DFT results

HSE gives tetragonal Sc2FeRu (P4/mmm, #123) (remark: doubtful: the cell and its end members may not have kept one structure) an energy of mixing from ScFe and ScRu in the Pm-3m structure of -97.86 meV/atom.